DFT results

[HISS] Sc8Hf2Zr (P-1), (110) surface, 8.6 Å film: workfunction = 3.06 eV
[DFT-PBEsol] Ag2 Al1 Y4 Zn1 (10-10) (R-3m), 7.3 Å thick: workfunction = 3.33 eV
[r2SCAN+rVV10] 2H-niobium(IV) telluride, neutral Te(Nb) defect, 24-atom supercell, Te-rich conditions (remark: doubtful: it includes the strain energy of another functional's geometry): formation enthalpy = 1.42 eV
[r2SCAN+SOC] Ga9 Ni2 Sr1 (P6/mmm): DOS within ~0.4 eV of EF = 0.320 states/eV per atom
[SCAN+rVV10] Ge1 Pb1 Se3 (P2/m) (remark: doubtful: it includes the strain energy of another functional's geometry): formation energy per atom = -0.18 eV atom⁻¹
[r2SCAN+rVV10] Cu1 Ni2 S4 Te2 (Cm) (remark: doubtful: it includes the strain energy of another functional's geometry): E_mix (ref. Ni₂CuTe₆ and Ni₂CuS₆, both C2/m) = 38.11 meV per atom
[DFT-PBEsol] Cs2KInBr4 (I4/mmm) (remark: doubtful: the cell and its end members may not have kept one structure): E_mix (ref. K₃InBr₄ and Cs₃InBr₄, both I4/mmm) = 23.97 meV per atom
[DFT-r2SCAN] Ta5Ru (P4/mmm), Mn substituting for Ru, 1 in 4: DOS within ~0.4 eV of EF = 0.740 states/eV per atom
[DFT-PBEsol] Au2 Ba1 Ca1 (110) (P4/mmm), 8.0 Å thick: DOS within ~0.2 eV of EF = 0.689 states/eV per atom
[DFT-r2SCAN] V5W4Cr (P4/mmm): DOS within ~0.2 eV of EF = 0.856 states/eV per atom
[DFT-HSE06] Fe2 Ge3 Nb2 Sc2 Si1 (Cm) (remark: doubtful: it includes the strain energy of another functional's geometry): E_mix (ref. ScNbFeSi₂ and ScNbFeGe₂, both C2/m) = -31.27 meV per atom
[DFT (LDA)] Tl2ReBr6 (C2/m) (remark: not the ground state): net magnetic moment μ = 0.33 μB/atom